Calculated properties

| Crystal | Symmetry | Case | Functional | Remark | Result |
|---|---|---|---|---|---|
| ordered Mg$_{0.75}$Zn$_{0.25}$Ga(100) | Immm | 7.5 Å film | vdW-DF3-opt1 | doubtful | D(E) averaged from about 0.2 eV below to about 0.2 eV above E$_{F}$ 0.367 states/eV per atom |
| Sc$_{2}$Ni$_{3}$Zn(10$\bar{1}$0) | P6$_{3}$/mmc | 4.3 Å film | DFT (PBEsol) | - | D(E) averaged from about 0.2 eV below to about 0.2 eV above E$_{F}$ 0.740 states/eV per atom |
| La5AuSn2 | Pbam | (010) surface, 12.8 Å film | r2SCAN+SOC | - | D(E) averaged from about 0.2 eV below to about 0.2 eV above E$_{F}$ 0.711 states/eV per atom |
| NbRhCoGa(110) | F$\bar{4}$3m | 4.3 Å film | BEEF-vdW | - | D(E) averaged from about 0.2 eV below to about 0.2 eV above E$_{F}$ 1.155 states/eV per atom; maximum local spin moment 0.000 μB |
| Mg$_{2}$YPd$_{4}$Al(11$\bar{2}$0) | R$\bar{3}$m | 11.3 Å film | optB88-vdW | - | D(E) averaged from about 0.2 eV below to about 0.2 eV above E$_{F}$ 0.471 states/eV per atom |
| TiZn | P4/mmm | (101) surface, 4.5 Å film | r2SCAN meta-GGA | - | D(E) averaged from about 0.2 eV below to about 0.2 eV above E$_{F}$ 1.560 states/eV per atom |
| CaMg2Rh | Pnma | (010) surface, 7.8 Å film | HISS | - | D(E) averaged from about 0.2 eV below to about 0.2 eV above E$_{F}$ 0.388 states/eV per atom |
| Hf2CBi | P63/mmc | (11-20) surface, 8.5 Å film | DFT (PBEsol) | doubtful | D(E) averaged from about 0.2 eV below to about 0.2 eV above E$_{F}$ 0.505 states/eV per atom |
| SrAu$_{6}$Si(10$\bar{1}$0) | R$\bar{3}$m | 7.7 Å film | vdW-DF2 | - | D(E) averaged from about 0.2 eV below to about 0.2 eV above E$_{F}$ 0.292 states/eV per atom |
| Ag7Cu2 | R-3 | (0001) surface, 13.6 Å film | r2SCAN+rVV10 | - | D(E) averaged from about 0.2 eV below to about 0.2 eV above E$_{F}$ 0.291 states/eV per atom |
| Ni$_{3}$Sn$_{4}$(0001) | R$\bar{3}$m | 8.7 Å film | r2SCAN meta-GGA | - | D(E) averaged from about 0.2 eV below to about 0.2 eV above E$_{F}$ 0.581 states/eV per atom |
| La$_{2}$Ni$_{2}$Au | Cmmm | - | DFT (PBEsol) | - | D(E) averaged from about 0.2 eV below to about 0.2 eV above E$_{F}$ 0.766 states/eV per atom |
| TaPtSe2Te2 | Pm | sheet, 2 layers | DFT-LDA | doubtful: the average over energy may be far from the value at the Fermi level itself, and can even change the other way | D(E) averaged from about 0.2 eV below to about 0.2 eV above E$_{F}$ 0.584 states/eV per atom |
| RuRh$_{2}$(001) | I4/mmm | 22.7 Å film | DFT (PBEsol) | - | D(E) averaged from about 0.2 eV below to about 0.2 eV above E$_{F}$ 1.049 states/eV per atom |
| MnCo$_{3}$(100) | I4/mmm | 3.5 Å film | HSE06 hybrid DFT | - | D(E) averaged from about 0.2 eV below to about 0.2 eV above E$_{F}$ 0.189 states/eV per atom; near-E$_{F}$ spin polarization 67.04 %; maximum local spin moment 4.225 μB |
| Pd$_{3}$PtGe$_{2}$(001) | C2/c | 7.6 Å film | HSEsol | - | D(E) averaged from about 0.2 eV below to about 0.2 eV above E$_{F}$ 0.295 states/eV per atom |